When RuPtAgAl₃ (space group Amm2, orthorhombic) is calculated with BEEF-vdW, the density of states within about 0.2 eV of the Fermi level is 0.497 states/eV per atom. When CaScCu₂Si₂ (space group P-3m1, trigonal) is calculated with DFT (PBEsol), the bulk modulus is 84 GPa. When InHBr (space group Immm, orthorhombic) is calculated with DFT (PBEsol), the volume is 26.1 Å³ per atom. When KAgCdS₂ (space group P2/c, monoclinic) is calculated with r2SCAN+D4+SOC, the energy of formation is -0.83 eV per atom. When NS₂O (space group P-1, triclinic) (at 8 GPa) is calculated with rVV10, the lowest optical phonon at the zone centre (negative if imaginary) is 48.50 cm⁻¹. We ran HSE06 hybrid DFT on VPd₂Pt (space group P4/mmm, tetragonal) (under biaxial strain of -2.4% in the (100) plane) (remark: doubtful: the cells may be in different spin or electronic states, so their differences needn't come from the stated change) and found that its net moment is 0.41 μB per atom. We ran DFT-LDA on Sb3AlNAs3 (space group Cm) (on the lattice of In3AlNAs3) and found that its density of states within about 0.2 eV of the Fermi level is 0.408 states/eV per atom. We ran HSE06 hybrid DFT on BaAgSeF (space group P4/nmm, tetragonal) (+3% axial strain along [100] at fixed cross-section) and found that its mean distance to the nearest neighbour is 2.712 Å, its shortest distance from Ba to its first shell of neighbours is 2.650 Å and its longest distance from Ba to its first shell of neighbours is 2.697 Å.